Relaxed structures from a DFT study of Ge on Si's site at the Si core of the Lomer edge dislocation in SiC (F-43m)

They can include metastable forms and reference structures, such as a clean host or a free molecule. Learned potentials proposed many of the starting structures, and made any amorphous part.

The defect in the dipole's cell (C280GeSi279, charge -2), relaxed in r2SCAN:
560
Lattice="15.3561 -15.482 -1.5404 15.3562 15.482 1.5401 0 0 12.3218" pbc="T T T"
Si 15.314 -13.82 0
C 13.916 -12.652 0.001
C 16.968 -12.725 0.001
Si 15.75 -9.396 0.001
Si 18.829 -9.44 0.003
Si 12.739 -9.319 0
Si 9.728 -9.208 0
C 20.433 -8.355 0.001
C 14.277 -8.265 0.001
C 17.314 -8.303 0.003
C 8.187 -8.195 0
C 11.27 -8.208 0
Si 6.649 -5.161 0
Si 9.729 -5.16 0
Si 12.739 -5.069 0
Si 15.738 -4.988 0.001
Si 18.826 -4.952 0.001
Si 21.966 -4.887 0.001
Si 25.115 -4.886 0
C 8.189 -4.177 0
C 5.177 -4.06 0.001
C 11.199 -4.058 0
C 14.168 -3.906 0
C 17.219 -3.861 0.001
C 20.342 -3.794 0.001
C 26.745 -3.791 0
C 23.542 -3.695 0.001
Si 7.039 -1.052 0.011
Si 9.34 -1.035 -0.001
Si 4.171 -0.681 0.007
Si 12.205 -0.675 0
Si 1.122 -0.583 0.001
Si 15.255 -0.584 0
Si 18.357 -0.521 0.001
Si 28.729 -0.517 0
Si 21.549 -0.373 0.001
Si 25.532 -0.37 0
C 5.881 0.34 0.053
C 15.066 -14.905 1.541
Si 14.075 -11.564 1.541
Si 17.125 -11.63 1.541
C 18.76 -10.561 1.542
C 15.665 -10.489 1.541
C 12.677 -10.375 1.54
Si 8.188 -7.183 1.541
Si 11.275 -7.186 1.54
Si 14.29 -7.194 1.541
Si 17.328 -7.189 1.542
Si 20.437 -7.201 1.541
Si 23.542 -7.205 1.541
C 6.64 -6.177 1.541
C 9.735 -6.177 1.54
C 12.779 -6.118 1.54
C 15.79 -6.082 1.542
C 18.87 -6.077 1.542
C 21.989 -6.039 1.541
Si 8.193 -3.178 1.543
Si 5.249 -3.02 1.543
Si 11.129 -3.014 1.54
Si 14.047 -2.819 1.541
Si 17.1 -2.756 1.541
Si 20.256 -2.665 1.542
Si 26.827 -2.666 1.54
Si 23.537 -2.537 1.541
C 6.773 -2.061 1.548
C 9.605 -2.049 1.54
C 3.926 -1.764 1.545
C 12.45 -1.758 1.54
C 15.471 -1.671 1.54
C 18.566 -1.614 1.541
C 28.525 -1.611 1.541
C 21.775 -1.483 1.541
C 25.312 -1.481 1.541
Si 10.147 1.436 1.539
Si 3.047 1.597 1.541
Si 13.329 1.598 1.539
Si 16.415 1.661 1.54
Si 19.433 1.757 1.541
Si 27.649 1.758 1.541
Si 22.251 2.082 1.541
Si 24.831 2.083 1.54
C 8.19 2.41 1.539
C 4.778 2.654 1.542
C 11.598 2.657 1.538
C 14.763 2.759 1.539
C 17.814 2.831 1.54
C 20.699 3.047 1.541
C 26.385 3.048 1.54
C 23.542 3.32 1.541
Si 6.624 5.942 1.541
Si 9.755 5.947 1.542
Si 12.9 6.039 1.54
Si 15.979 6.084 1.54
Si 18.989 6.161 1.541
Si 22 6.273 1.541
C 8.188 7.109 1.54
C 11.299 7.132 1.541
C 14.415 7.179 1.54
C 17.452 7.218 1.54
C 20.459 7.274 1.541
Si 18.994 10.41 1.541
Si 12.905 10.532 1.54
Si 15.995 10.492 1.54
C 14.513 11.623 1.541
C 17.564 11.575 1.541
Si 6.229 1.43 1.554
Si 15.315 -13.82 3.081
C 13.917 -12.652 3.081
C 16.969 -12.725 3.082
Si 15.751 -9.396 3.081
Si 18.831 -9.442 3.082
Si 12.74 -9.32 3.081
Si 9.729 -9.208 3.081
C 20.433 -8.355 3.081
C 14.278 -8.265 3.081
C 17.315 -8.305 3.082
C 8.187 -8.196 3.081
C 11.271 -8.208 3.08
Si 6.649 -5.163 3.082
Si 9.73 -5.162 3.081
Si 12.74 -5.069 3.081
Si 15.738 -4.988 3.081
Si 18.826 -4.952 3.082
Si 21.966 -4.887 3.082
Si 25.115 -4.886 3.081
C 8.19 -4.181 3.082
C 5.176 -4.062 3.083
C 11.199 -4.059 3.08
C 14.168 -3.906 3.081
C 17.22 -3.861 3.081
C 20.342 -3.793 3.082
C 26.745 -3.791 3.081
C 23.542 -3.695 3.081
Si 7.039 -1.041 3.083
Si 9.34 -1.037 3.08
Si 4.176 -0.679 3.083
Si 12.204 -0.675 3.08
Si 1.123 -0.583 3.081
Si 15.255 -0.584 3.081
Si 18.357 -0.521 3.081
Si 28.73 -0.517 3.081
Si 21.549 -0.373 3.082
Si 25.532 -0.37 3.081
C 5.894 0.373 3.09
C 10.482 0.376 3.079
C 2.798 0.514 3.082
C 13.581 0.516 3.079
C 16.667 0.577 3.08
C 19.76 0.673 3.081
C 27.327 0.675 3.081
C 22.723 1.067 3.081
C 24.361 1.068 3.081
Si 8.188 3.581 3.081
Si 4.909 3.764 3.082
Si 11.467 3.764 3.079
Si 14.605 3.851 3.079
Si 17.652 3.915 3.08
Si 20.605 4.096 3.081
Si 26.478 4.099 3.081
Si 23.541 4.285 3.081
C 6.596 4.781 3.081
C 9.778 4.783 3.079
C 12.969 4.923 3.079
C 16.064 4.994 3.079
C 19.051 5.107 3.081
C 22.011 5.268 3.081
C 25.073 5.268 3.081
Si 11.293 8.282 3.081
Si 14.401 8.29 3.08
Si 17.44 8.285 3.081
Si 20.457 8.295 3.081
C 9.741 9.445 3.081
C 12.862 9.409 3.081
C 15.941 9.4 3.081
C 18.952 9.363 3.081
Si 14.631 12.724 3.081
Si 17.687 12.659 3.082
C 16.264 13.811 3.081
C 15.066 -14.905 4.622
Si 14.075 -11.564 4.621
Si 17.125 -11.63 4.622
C 18.76 -10.561 4.622
C 15.665 -10.489 4.622
C 12.677 -10.375 4.621
Si 8.188 -7.184 4.621
Si 11.275 -7.187 4.621
Si 14.291 -7.194 4.621
Si 17.328 -7.189 4.621
Si 20.437 -7.201 4.622
Si 23.542 -7.205 4.621
C 6.64 -6.178 4.621
C 9.737 -6.179 4.621
C 12.779 -6.118 4.621
C 15.79 -6.082 4.621
C 18.87 -6.077 4.622
C 21.989 -6.039 4.621
Si 8.191 -3.176 4.621
Si 5.25 -3.018 4.621
Si 11.129 -3.014 4.62
Si 14.047 -2.819 4.621
Si 17.1 -2.756 4.622
Si 20.256 -2.665 4.622
Si 26.827 -2.666 4.621
Si 23.537 -2.537 4.622
C 6.772 -2.053 4.621
C 9.605 -2.049 4.62
C 3.928 -1.762 4.622
C 12.45 -1.758 4.62
C 15.471 -1.671 4.621
C 18.566 -1.614 4.622
C 28.525 -1.611 4.621
C 21.776 -1.483 4.622
C 25.313 -1.481 4.621
Si 6.236 1.435 4.621
Si 10.145 1.435 4.62
Si 3.049 1.598 4.622
Si 13.329 1.598 4.619
Si 16.414 1.661 4.621
Si 19.433 1.757 4.621
Si 27.649 1.758 4.621
Si 22.251 2.082 4.622
Si 24.831 2.083 4.621
C 8.186 2.409 4.62
C 4.78 2.654 4.622
C 11.597 2.657 4.618
C 14.762 2.759 4.619
C 17.813 2.831 4.62
C 20.699 3.047 4.622
C 26.385 3.048 4.621
C 23.542 3.321 4.621
Si 6.623 5.944 4.621
Si 9.751 5.943 4.62
Si 12.898 6.038 4.619
Si 15.978 6.083 4.62
Si 18.989 6.161 4.621
Si 22 6.273 4.621
C 8.187 7.109 4.621
C 11.297 7.13 4.62
C 14.414 7.179 4.62
C 17.452 7.217 4.621
C 20.459 7.274 4.621
Si 18.993 10.408 4.622
Si 12.905 10.532 4.62
Si 15.994 10.492 4.621
C 14.513 11.623 4.621
C 17.564 11.574 4.622
Si 15.314 -13.82 6.162
C 13.916 -12.652 6.162
C 16.968 -12.725 6.162
Si 15.75 -9.396 6.161
Si 18.829 -9.44 6.16
Si 12.739 -9.319 6.161
Si 9.729 -9.208 6.161
C 20.433 -8.355 6.162
C 14.277 -8.265 6.161
C 17.314 -8.303 6.161
C 8.187 -8.196 6.162
C 11.271 -8.208 6.161
Si 6.65 -5.163 6.161
Si 9.73 -5.162 6.16
Si 12.74 -5.07 6.161
Si 15.738 -4.988 6.162
Si 18.826 -4.952 6.162
Si 21.966 -4.887 6.162
Si 25.115 -4.886 6.161
C 8.19 -4.181 6.159
C 5.176 -4.062 6.16
C 11.199 -4.059 6.161
C 14.168 -3.907 6.161
C 17.22 -3.861 6.162
C 20.342 -3.794 6.162
C 26.745 -3.791 6.161
C 23.542 -3.695 6.162
Si 7.039 -1.041 6.159
Si 9.34 -1.037 6.16
Si 4.176 -0.678 6.16
Si 12.204 -0.675 6.161
Si 1.123 -0.583 6.162
Si 15.255 -0.584 6.161
Si 18.357 -0.521 6.162
Si 28.73 -0.517 6.161
Si 21.549 -0.373 6.162
Si 25.532 -0.37 6.161
C 5.895 0.373 6.154
C 10.482 0.376 6.16
C 2.798 0.514 6.162
C 13.581 0.516 6.159
C 16.667 0.577 6.161
C 19.76 0.673 6.161
C 27.327 0.675 6.162
C 22.723 1.067 6.162
C 24.361 1.068 6.161
Si 8.188 3.581 6.16
Si 4.909 3.764 6.162
Si 11.467 3.764 6.159
Si 14.605 3.851 6.16
Si 17.652 3.915 6.16
Si 20.605 4.097 6.162
Si 26.478 4.099 6.161
Si 23.541 4.285 6.162
C 6.596 4.781 6.162
C 9.778 4.783 6.16
C 12.969 4.923 6.159
C 16.064 4.994 6.16
C 19.051 5.107 6.161
C 22.011 5.269 6.162
C 25.073 5.269 6.161
Si 11.293 8.282 6.16
Si 14.401 8.29 6.16
Si 17.44 8.284 6.161
Si 20.456 8.294 6.161
C 9.741 9.445 6.161
C 12.861 9.409 6.16
C 15.94 9.4 6.161
C 18.951 9.362 6.161
Si 14.632 12.724 6.161
Si 17.688 12.659 6.161
C 16.265 13.811 6.161
C 15.064 -14.906 7.702
Si 14.074 -11.564 7.702
Si 17.123 -11.629 7.702
C 18.755 -10.555 7.699
C 15.663 -10.489 7.702
C 12.676 -10.375 7.702
Si 8.188 -7.183 7.702
Si 11.275 -7.186 7.701
Si 14.29 -7.194 7.702
Si 17.328 -7.19 7.702
Si 20.437 -7.201 7.702
Si 23.543 -7.205 7.701
C 6.64 -6.177 7.702
C 9.735 -6.177 7.701
C 12.779 -6.118 7.701
C 15.79 -6.083 7.702
C 18.87 -6.077 7.702
C 21.989 -6.039 7.702
Si 8.193 -3.178 7.698
Si 5.249 -3.02 7.7
Si 11.13 -3.014 7.701
Si 14.047 -2.819 7.702
Si 17.1 -2.756 7.702
Si 20.256 -2.665 7.703
Si 26.827 -2.667 7.701
Si 23.537 -2.537 7.702
C 6.773 -2.061 7.694
C 9.605 -2.049 7.701
C 3.926 -1.764 7.698
C 12.45 -1.758 7.701
C 15.471 -1.671 7.701
C 18.566 -1.614 7.702
C 28.525 -1.611 7.701
C 21.776 -1.483 7.702
C 25.312 -1.481 7.702
Si 6.229 1.43 7.689
Si 10.146 1.436 7.7
Si 3.047 1.597 7.702
Si 13.329 1.598 7.7
Si 16.415 1.661 7.701
Si 19.433 1.757 7.702
Si 27.649 1.758 7.702
Si 22.251 2.082 7.702
Si 24.831 2.083 7.701
C 8.19 2.41 7.702
C 4.778 2.654 7.702
C 11.598 2.657 7.699
C 14.763 2.759 7.7
C 17.814 2.831 7.7
C 20.699 3.047 7.702
C 26.385 3.048 7.701
C 23.542 3.321 7.702
Si 6.624 5.942 7.702
Si 9.755 5.947 7.698
Si 12.9 6.039 7.699
Si 15.978 6.084 7.7
Si 18.989 6.161 7.702
Si 22 6.273 7.702
C 8.188 7.109 7.701
C 11.299 7.132 7.699
C 14.415 7.179 7.7
C 17.452 7.218 7.701
C 20.459 7.274 7.702
Si 18.993 10.408 7.701
Si 12.905 10.532 7.701
Si 15.994 10.491 7.701
C 14.513 11.623 7.701
C 17.564 11.574 7.701
Si 15.311 -13.819 9.242
C 13.914 -12.652 9.242
C 16.961 -12.724 9.242
Si 15.75 -9.396 9.242
Si 18.83 -9.441 9.243
Si 12.739 -9.319 9.242
Si 9.728 -9.208 9.242
C 20.434 -8.355 9.242
C 14.277 -8.265 9.242
C 17.314 -8.304 9.243
C 8.187 -8.195 9.242
C 11.27 -8.208 9.242
Si 6.649 -5.161 9.242
Si 9.729 -5.16 9.242
Si 12.74 -5.069 9.242
Si 15.738 -4.988 9.242
Si 18.826 -4.952 9.243
Si 21.966 -4.887 9.242
Si 25.116 -4.886 9.241
C 8.189 -4.178 9.242
C 5.177 -4.06 9.242
C 11.199 -4.058 9.241
C 14.168 -3.907 9.242
C 17.22 -3.861 9.242
C 20.342 -3.794 9.243
C 26.745 -3.791 9.241
C 23.542 -3.695 9.242
Si 7.039 -1.052 9.231
Si 9.34 -1.035 9.241
Si 4.171 -0.681 9.236
Si 12.205 -0.675 9.241
Si 1.122 -0.583 9.242
Si 15.256 -0.584 9.242
Si 18.357 -0.521 9.242
Si 28.729 -0.517 9.242
Si 21.549 -0.373 9.242
Si 25.532 -0.37 9.242
C 5.88 0.34 9.19
C 10.483 0.378 9.241
C 2.794 0.513 9.243
C 13.582 0.516 9.24
C 16.667 0.577 9.241
C 19.76 0.673 9.241
C 27.326 0.675 9.242
C 22.722 1.067 9.242
C 24.361 1.068 9.242
Si 8.208 3.593 9.233
Si 4.901 3.77 9.239
Si 11.473 3.766 9.239
Si 14.607 3.851 9.24
Si 17.653 3.915 9.241
Si 20.605 4.096 9.242
Si 26.477 4.099 9.242
Si 23.541 4.285 9.242
C 6.599 4.778 9.244
C 9.787 4.791 9.236
C 12.973 4.925 9.239
C 16.065 4.994 9.24
C 19.052 5.107 9.242
C 22.011 5.269 9.242
C 25.072 5.269 9.242
Si 11.293 8.282 9.24
Si 14.402 8.29 9.241
Si 17.44 8.285 9.242
Si 20.457 8.294 9.242
C 9.742 9.445 9.241
C 12.862 9.409 9.241
C 15.941 9.4 9.241
C 18.952 9.363 9.242
Si 14.631 12.724 9.241
Si 17.687 12.659 9.24
C 16.264 13.811 9.242
C 15.064 -14.906 10.782
Si 14.074 -11.564 10.782
Si 17.123 -11.629 10.783
C 18.755 -10.555 10.787
C 15.663 -10.489 10.783
C 12.676 -10.375 10.782
Si 8.188 -7.183 10.782
Si 11.275 -7.186 10.782
Si 14.29 -7.194 10.782
Si 17.328 -7.19 10.783
Si 20.437 -7.201 10.783
Si 23.543 -7.205 10.782
C 6.64 -6.176 10.782
C 9.735 -6.177 10.782
C 12.779 -6.118 10.782
C 15.79 -6.083 10.783
C 18.87 -6.077 10.783
C 21.989 -6.039 10.782
Si 8.19 -3.173 10.781
Si 5.249 -3.016 10.782
Si 11.129 -3.013 10.781
Si 14.047 -2.819 10.782
Si 17.1 -2.756 10.783
Si 20.256 -2.665 10.783
Si 26.827 -2.666 10.782
Si 23.537 -2.537 10.782
C 6.771 -2.049 10.782
C 9.605 -2.047 10.781
C 3.928 -1.759 10.783
C 12.45 -1.758 10.781
C 15.471 -1.671 10.782
C 18.566 -1.614 10.782
C 28.525 -1.611 10.782
C 21.776 -1.483 10.783
C 25.312 -1.481 10.782
Si 10.159 1.443 10.781
Ge 6.282 1.45 10.782
Si 3.04 1.6 10.783
Si 13.333 1.6 10.78
Si 16.416 1.661 10.782
Si 19.433 1.757 10.782
Si 27.648 1.758 10.782
Si 22.251 2.082 10.783
Si 24.83 2.083 10.782
C 8.28 2.445 10.781
C 4.73 2.686 10.783
C 11.608 2.659 10.779
C 14.766 2.76 10.78
C 17.814 2.831 10.781
C 20.699 3.047 10.783
C 26.384 3.048 10.782
C 23.541 3.32 10.782
Si 6.625 5.943 10.782
Si 9.755 5.947 10.781
Si 12.9 6.039 10.78
Si 15.979 6.084 10.781
Si 18.99 6.161 10.782
Si 22 6.273 10.782
C 8.189 7.109 10.782
C 11.299 7.132 10.781
C 14.415 7.18 10.781
C 17.452 7.218 10.782
C 20.459 7.274 10.782
Si 18.994 10.41 10.782
Si 12.905 10.532 10.781
Si 15.995 10.492 10.782
C 14.513 11.623 10.782
C 17.564 11.575 10.782
C 10.483 0.378 12.32
C 2.794 0.514 12.323
C 13.582 0.516 12.32
C 16.667 0.577 12.321
C 19.76 0.673 12.322
C 27.326 0.675 12.323
C 22.722 1.067 12.323
C 24.361 1.068 12.322
Si 8.208 3.593 12.33
Si 4.901 3.77 12.326
Si 11.473 3.766 12.321
Si 14.607 3.851 12.321
Si 17.653 3.915 12.321
Si 20.605 4.096 12.323
Si 26.477 4.099 12.322
Si 23.541 4.285 12.322
C 6.599 4.778 12.32
C 9.786 4.791 12.325
C 12.973 4.925 12.321
C 16.066 4.995 12.321
C 19.052 5.108 12.322
C 22.011 5.269 12.323
C 25.072 5.269 12.322
Si 11.293 8.282 12.322
Si 14.402 8.29 12.321
Si 17.44 8.285 12.322
Si 20.457 8.295 12.322
C 9.742 9.445 12.322
C 12.862 9.409 12.322
C 15.941 9.4 12.322
C 18.952 9.364 12.322
Si 14.631 12.724 12.322
Si 17.688 12.661 12.322
C 16.264 13.811 12.322
